Calculated properties

crystal & system & method & remark & result \\
\hline
unsupported 5-cation-layer (111) slab cleaved from ferroelectric o-ZrO₂ (Pca21) & polar c axis, coverage of 1 H₂O per 46 Å² on each face & r²SCAN+rVV10 & not checked against measurements; it may have no barrier to the lower form; only metastable & ⟨d_bond⟩ in cation layer 1 from the P+ face 2.121 Å; ⟨d_bond⟩ in cation layer 2 from the P+ face 2.138 Å; ⟨d_bond⟩ in cation layer 3 from the P+ face 2.135 Å; ⟨d_bond⟩ in cation layer 4 from the P+ face 2.135 Å; ⟨d_bond⟩ in cation layer 5 from the P+ face 2.127 Å \\
freestanding (001)-oriented monoclinic HfO₂ (P21/c) thin film with a thickness of 2 cation layers & 2 × (O → 2 F) per face per cell, cell area 26 Å² & r²SCAN+rVV10 & not checked against measurements & ⟨d_bond⟩ in cation layer 1 from the surface (both faces averaged) 2.082 Å \\
unsupported 8-cation-layer (111) slab cleaved from ferroelectric o-Hf₀.₅Zr₀.₅O₂ (Pca21) & P along c, Hf and Zr ordered on alternate planes, F substituted for 4 O per 45 Å² on each face, 2 F per O removed & r²SCAN+rVV10 & not checked against measurements & ⟨d_bond⟩ in cation layer 1 from the P+ face 2.105 Å; ⟨d_bond⟩ in cation layer 2 from the P+ face 2.135 Å; ⟨d_bond⟩ in cation layer 3 from the P+ face 2.132 Å; ⟨d_bond⟩ in cation layer 4 from the P+ face 2.131 Å; ⟨d_bond⟩ in cation layer 5 from the P+ face 2.129 Å; ⟨d_bond⟩ in cation layer 6 from the P+ face 2.127 Å \\